Computed values

PaCBr [P4/nmm] / r2SCAN+D4 / heat of formation -1.1 eV/atom
YLu₄ON₄ [I4/m] / DFT-PBE / net spin moment 0.0 μB per atom
Rh₃Te₈ [R3̄] / DFT-r2SCAN / heat of formation -0.4 eV/atom
Ti₂ON₂ [Iba2] / DFT-r2SCAN / cohesive energy 6.50 eV/atom
Sn in strained Al₄₂Ga₆N₄₈ (ε = −1%) / VASP (PBEsol, Makov-Payne) / (+/−) CTL depth 0.526 eV / effective correlation energy U -0.238 eV / defect photoionization energy 1.74 eV
InPt₅As [P4/mmm] / DFT-r2SCAN / heat of formation -0.4 eV/atom
diaspore (AlO(OH)) [Pnma] / DFT-HSE06 / calculated VBM–CBM gap 7.6 eV
InCdAgS₃ [Cc] / DFT-r2SCAN / V/N 25 Å3/atom
Sc₂Zn₂Cu₄S₇ [R3m] / DFT-PBEsol / V/N 17 Å3/atom
Zr₂Hf [P6̄m2], (202̄1) slab / DFT-r2SCAN / surface energy 1.9 J/m²
1T-TiLiS₂ [P3̄m1] / DFT-PBE / calculated VBM–CBM gap 0.0 eV
Co₃Tc₃CaP₄ [P6̄m2] / DFT-r2SCAN / density 7.38 g/cc / signed distance to the hull of all other phases (positive above) 26 meV atom⁻¹ / cohesive energy 5.08 eV/atom / total density of states (TDOS) at E_F 0.36 per eV per atom
CaTlI₃ [Cmcm], (0 1 0) slab / r2SCAN+rVV10 / surface energy 0.2 J/m²
Lu₂Te₃ [Fddd] / DFT-HSE06 / calculated E_g^dir 1.11 eV
Mg₂CaAs₂ [P3̄m1], ion: Mg, by: vacancy / the learned potential PET-MAD (on structures that it relaxed and DFT didn't) / activation energy for Mg vacancy hopping (machine-learned force field) 0.57 eV / MLIP migration energy for three-dimensional vacancy-mediated Mg diffusion 3.77 eV
Rh₂La₂Li [Immm] / DFT-r2SCAN / heat of formation -0.6 eV/atom